DFT results

1. non-crystalline InGaZnO$_4$, O atom (bonded to 2 In and 1 Zn; 3.83 Å from the defect) at interstitial H (charge -1; as a hydroxyl; nearest metals Zn at 2.6 Å, Zn at 2.7 Å, In at 2.7 Å, Ga at 3.1 Å and Ga at 3.3 Å): r2SCAN meta-GGA (remark: not checked against measurements; a learned potential made the glass; metals trap two of the electrons, and in HSE06 such forms are almost never as stable as charge +1; includes a lasting rearrangement of the glass; without the cell's charged background, about 0.2 eV higher per unit of positive charge; with the core hole its sign may differ) initial-state O 1s core-level binding energy shift relative to the O average in the defect-free film -0.41 eV, initial-state ΔBE(O 1s) vs. the same atom without the defect -0.16 eV
2. amorphous In-Ga-Zn oxide (In:Ga:Zn = 4:1:1), O atom (of a hydroxyl; neighbours In at 2.07 Å (which has 6 O), In at 2.21 Å (4 O), In at 2.54 Å (7 O); H at 0.973 Å; 0.97 Å from the defect) at interstitial H (charge -1; as a hydroxyl; nearest metals In at 2.4 Å, In at 2.5 Å, In at 2.8 Å, In at 2.9 Å and In at 2.9 Å): r2SCAN meta-GGA (remark: not checked against measurements; a learned potential made the glass; it may ionize in a larger cell; metals trap two of the electrons, and in HSE06 such forms are almost never as stable as charge +1; includes a lasting rearrangement of the glass; without the cell's charged background, about 0.2 eV higher per unit of positive charge; with the core hole its sign may differ) initial-state O 1s core-level binding energy shift relative to the O average in the defect-free film 0.88 eV, initial-state ΔBE(O 1s) vs. the same atom without the defect 1.11 eV